First-principles data

amorphous SiO2 with 4.1 F per nm², etch step (*O)2SiF2 + HF(g) + NH3(g) → (*O)SiF3 + *OH + NH3(g) (HF breaking the Si-O back bond, with NH3 as the proton's relay; once the site has reacted with 1 HF), at the Si that starts bonded to F at 1.56, F at 1.57, O at 1.60 and O at 1.60 Å, whose 1.60 Å bond breaks, 1.45 nm² cell by HSE06-D3(BJ)//r2SCAN+rVV10 with a CCSD(T) cluster correction (remark: r2SCAN+rVV10 missed its lab check on barriers; one patch of a glass that a learned potential made; one site of one small amorphous model; the surface is metastable, as it has a lower form) → energy barrier measured from an intermediate state 0.35 eV, transition-state energy relative to the separated reactants -0.77 eV, reverse activation barrier measured from an intermediate state 0.52 eV, effective barrier (largest energy rise from an earlier to a later state along the pathway, including desorption) 0.70 eV
otherwise H-passivated Si(110) surface, reaction GeH4(g) → GeH3* + H* (dissociative adsorption) at two top atoms that face each other across a trough (bare Si and bare Si), 1.25 nm² cell by HSE06-D3(BJ)//r2SCAN+rVV10 (remark: r2SCAN+rVV10 missed its lab check on barriers; a barrierless path may exist; the saddle may be that of another motion) → activation barrier from the adsorbed state 0.03 eV, transition-state energy relative to the separated reactants -0.22 eV, barrier for the reverse reaction 2.43 eV, overall energy barrier (largest rise from any state to a later one) 0.03 eV
otherwise Cl-passivated Ge(001)-2×1 surface, reaction BCl3(g) → BCl2* + Cl* (dissociative adsorption) at the two atoms of one dimer (bare Ge and bare Ge), 2.56 nm² cell by HSE06-D3(BJ)//r2SCAN+rVV10 (remark: r2SCAN+rVV10 missed its lab check on barriers; a barrierless path may exist) → activation barrier from the adsorbed state 0.12 eV, transition-state energy relative to the separated reactants -0.52 eV, barrier for the reverse reaction 0.76 eV, overall energy barrier (largest rise from any state to a later one) 0.12 eV
Si₀.₅Ge₀.₅(100) with an Si-OH and an Ge-H end to every dimer, on alternate sides of the row, etch step (*Ge)(*GeH)(*Si)Si(OH) + HF(g) + HF(g) → (*Ge)(*GeH)(*Si)SiF + HF(g) + H2O(g) (HF replacing OH, with a second HF as the proton's relay), at a site where one Si atom starts bonded to O at 1.66, Si at 2.37, Ge at 2.39, Ge at 2.46 Å, 1.22 nm² cell by rev-vdW-DF2//r2SCAN+rVV10 (remark: r2SCAN+rVV10 missed its lab check on barriers; one random arrangement of the alloy) → intrinsic activation energy (relative to the adsorbed reactant) 0.68 eV, transition-state energy relative to the separated reactants -0.39 eV, reverse reaction barrier with the products still adsorbed 0.77 eV, overall activation energy with desorption included, taken as the largest climb from any state to a later one 0.77 eV
non-crystalline Si₃N₄ with surface concentrations [NH₂] = 4.3 nm⁻² and [NH] = 4.3 nm⁻², etch step (*N)2(*NH)Si(NH2) + HF(g) → (*N)(*NH)SiF(NH2) + *NH (HF breaking the Si-N back bond (to *N), with a neighbouring group of the surface as the proton's relay), at the Si that starts bonded to N at 1.71, N at 1.71, N at 1.81 and N at 1.85 Å, whose 1.85 Å bond breaks, 1.16 nm² cell by r2SCAN+rVV10 (remark: this method missed its lab check on barriers; a higher saddle may lie on the way; its edge-sharing tetrahedra may be unusually reactive; one patch of a glass that a learned potential made; one site of one small amorphous model; the saddle covers only a later part of the step; the surface is metastable, as it has a lower form) → energy barrier measured from an intermediate state 1.01 eV, transition-state energy relative to the separated reactants -0.02 eV